{"formula": "InAlN₂", "sg": "R3m", "case": "on the lattice of InGaN2", "xc": "r2SCAN meta-GGA", "lowest zone-center optical phonon frequency (negative if imaginary) [cm^-1]": 151.1}
{"formula": "Al₅BP₆", "sg": "Cm", "xc": "PET-OMat-S (machine-learned potential)", "lowest zone-center optical phonon frequency (negative if imaginary) [cm^-1]": 114.3}
{"formula": "Si3Ge3N8", "sg": "R3", "xc": "PET-MAD-S 1.6 (machine-learned potential)", "lowest zone-center optical phonon frequency (negative if imaginary) [cm^-1]": 177.6}
{"formula": "Cd₂Ge", "sg": "Fm3̄m", "xc": "DFT (PBEsol)", "lowest zone-center optical phonon frequency (negative if imaginary) [cm^-1]": 96.87}
{"formula": "HfZrO₄", "sg": "P4̄m2", "case": "-3% biaxial strain in the (001) plane", "xc": "DFT (PBEsol)", "lowest zone-center optical phonon frequency (negative if imaginary) [cm^-1]": 132.1, "⟨ε_∞⟩": 5.360}
{"formula": "Th₂Sn", "sg": "I4/mcm", "case": "on the lattice of Th2Ge", "xc": "PET-MAD-S 1.6 (machine-learned potential)", "lowest zone-center optical phonon frequency (negative if imaginary) [cm^-1]": 49.55}
{"formula": "TiVCu₃Cd₃", "sg": "P4mm", "xc": "SevenNet-0 (machine-learned potential)", "remark": "doubtful: it relaxed to a cell whose proportions differ from the given one's by over 8%", "lowest zone-center optical phonon frequency (negative if imaginary) [cm^-1]": 60.21}
{"formula": "alpha-Li₂O", "case": "+2% biaxial strain in the (111) plane", "xc": "LAK", "remark": "doubtful", "lowest zone-center optical phonon frequency (negative if imaginary) [cm^-1]": 448.9}